1. YInGeS₄ (P2₁): r2SCAN+rVV10 shifted to the HSE06 gap refractive index n along [010] at λ = 589 nm 2.70, refractive index nearly perpendicular to (100) at a wavelength of 589 nm 2.75, index of refraction at 589 nm for light polarized 8° from the c-axis 2.93
2. Na₃Y₂ScSe₆ (C2/m): r2SCAN+rVV10 shifted to the HSE06 gap refractive index at 589 nm normal to the ab plane 2.43, refractive index n along [010] at λ = 589 nm 2.63, refractive index for 589 nm light polarised parallel to the a-axis 2.63
3. BaErAgSe₃ (Cmcm): r2SCAN+rVV10 shifted to the HSE06 gap refractive index for 589 nm light polarised parallel to the a-axis 2.80, refractive index n along [010] at λ = 589 nm 2.72, index of refraction for c-polarized light (589 nm) 2.77
4. BaMg₂MnH₈ (P3̄m1): r2SCAN shifted to the HSE06 gap real part of the refractive index at 589 nm with the electric field perpendicular to c 2.03, index of refraction for c-polarized light (589 nm) 2.02